HSE06 run on La3Y3Pd8 in R3, rhombohedral finished: average DOS within approximately ±0.4 eV of the Fermi level = 0.456 states/eV per atom
PBEsol run on Al5Ga3P4As4 in P1, triclinic, -1.5% [100] uniaxial strain finished: average DOS within approximately ±0.4 eV of the Fermi level = 0.301 states/eV per atom, strain energy = 0.703 meV per atom, σ_uniaxial (tensile > 0) = -0.978 GPa
PBEsol run on Y3MoO6 in R-3, rhombohedral, +1% (10-10) biaxial strain (remark: doubtful: a missing or small moment may come from starting with too little spin, or none) finished: average DOS within approximately ±0.4 eV of the Fermi level = 0.600 states/eV per atom, strain energy = 1.617 meV per atom, half-trace of the in-plane stress tensor (compression negative) = 2.236 GPa
PBEsol run on Li3MgRe2Pd18 in I4mm, tetragonal finished: average DOS within approximately ±0.4 eV of the Fermi level = 0.942 states/eV per atom
r²SCAN run on SrCu2AsF8 in P-1, triclinic (remark: doubtful: the average over energy may be far from the value at the Fermi level itself, and can even change the other way) finished: average DOS within approximately ±0.4 eV of the Fermi level = 0.220 states/eV per atom
BLYP run on Pd7AgCuSn3 in Imm2, orthorhombic, lattice fixed to that of Ni7AgCuSn3 finished: average DOS within approximately ±0.4 eV of the Fermi level = 0.317 states/eV per atom
AM05 run on ordered SrMg0.25Zn0.75 in Cmmm, orthorhombic finished: average DOS within approximately ±0.4 eV of the Fermi level = 0.708 states/eV per atom
r²SCAN run on V2TaNbO8 in Pnc2, orthorhombic, pressurized to 12 GPa finished: average DOS within approximately ±0.4 eV of the Fermi level = 0.201 states/eV per atom, spin polarization P close to the Fermi level = 98.59 %, max. atomic spin moment m_s = 1.753 μ_B